Simulation summary

Q: What does r2SCAN-L give for BaYPd4 (space group #216)?
A: The electronic density of states near the Fermi level (within about 0.2 eV) is 0.620 states/eV per atom.

Q: What does DFT (PBEsol) give for WAs (space group #62)?
A: The electronic density of states near the Fermi level (within about 0.2 eV) is 0.449 states/eV per atom, the isotropic shear modulus μ (Hill approximation) is 89.03 GPa, the Hill-averaged Young's modulus is 233.3 GPa, the ν_VRH is 0.310, the longitudinal wave velocity of the polycrystalline aggregate is 4.907 km/s and the vt (polycrystal) is 2.575 km/s.

Task: estimate the r2SCAN+rVV10 result for TaNiB (space group #63) (at p = 2 GPa).
Answer: electronic density of states near the Fermi level (within about 0.2 eV) 0.319 states/eV per atom

Q: What does DFT (PBEsol) give for FrK2Hg3Sb2 (space group R-3m)?
A: The electronic density of states near the Fermi level (within about 0.2 eV) is 0.864 states/eV per atom.

Task: estimate the r2SCAN-L result for MAX-phase Ta2GaC (uniaxially strained by +2.25% along [1-100]).
Answer: electronic density of states near the Fermi level (within about 0.2 eV) 0.407 states/eV per atom

Q: What does HSE12 give for NbWMoSe6 (space group #8)?
A: The electronic density of states near the Fermi level (within about 0.2 eV) is 0.288 states/eV per atom.

Task: estimate the DFT (PBEsol) result for VRhAuZn (space group #119) (at the lattice parameters of TaRhAuZn).
Answer: electronic density of states near the Fermi level (within about 0.2 eV) 0.894 states/eV per atom, average Fermi velocity 2.143 10⁵ m/s, DOS spin polarization near EF 68.87 % and maximum local spin moment 1.202 μ_B

Task: estimate the HSE12s result for Co3Pd2Fe3 (space group #156) (at the lattice parameters of Co3Pd2Ge3).
Answer: electronic density of states near the Fermi level (within about 0.2 eV) 0.388 states/eV per atom, DOS spin polarization near EF -50.32 % and maximum local spin moment 3.534 μ_B